{"formula": "molybdenum (111) surface with adsorbed AlCl", "case": "supercell area of 1.2 nm²", "xc": "optB88-vdW//rev-vdW-DF2", "remark": "not checked against measurements; at best metastable in rev-vdW-DF2", "average adsorption energy per adsorbate at a coverage of 0.8 nm⁻² (negative if bound) [eV]": -3.40}
{"formula": "CO overlayer on NiSi(111) with both Ni and Si exposed", "case": "supercell area of 1.16 nm²", "xc": "rev-vdW-DF2", "remark": "not checked against measurements", "average adsorption energy per adsorbate at a coverage of 0.9 nm⁻² (negative if bound) [eV]": -1.07, "average adsorption energy per adsorbate at a coverage of 3.5 nm⁻² (negative if bound) [eV]": -1.21, "average adsorption energy per adsorbate at a coverage of 5.2 nm⁻² (negative if bound) [eV]": -1.23, "average adsorption energy per adsorbate at a coverage of 6.9 nm⁻² (negative if bound) [eV]": -1.08, "average adsorption energy per adsorbate at a coverage of 8.6 nm⁻² (negative if bound) [eV]": -0.97, "average adsorption energy per adsorbate at a coverage of 10.4 nm⁻² (negative if bound) [eV]": -0.86}